DFT results

Crystal & Case & Method & Remark & Decimal log of the ratio of uptake rates on W(110) and on OH-terminated SiC at 150 °C & Decimal log of the ratio of uptake rates on W(110) and on OH-terminated SiC at 250 °C & Decimal log of the ratio of uptake rates on W(110) and on OH-terminated SiC at 350 °C \\
\hline
bare W(110) versus 4H-SiC(0001), with one OH on each top Si atom & initial uptake of tetrakis(dimethylamido)hafnium after the inhibitor (dimethylamino)trimethylsilane (100 Pa; a full layer wherever it stays), precursor pressure at the surface 10 Pa & transition-state theory on optB88-vdW//r2SCAN+rVV10 (no better than guessing on published processes) & r2SCAN+rVV10 missed its lab check on sticking probabilities; first steps on ideal surfaces, not a film's selectivity; this approach missed its lab check on selectivity; uptake on W(110) may be too high; uptake on hydroxylated SiC may be too high & -11.0 & -10.9 & -9.9 \\